{"compound": "Si6GeC5", "space_group": "P31m", "system": "-1.5% uniaxial strain along [11-20]", "method": "r2SCAN", "remark": "doubtful", "mean electron mass [m_e]": 0.31}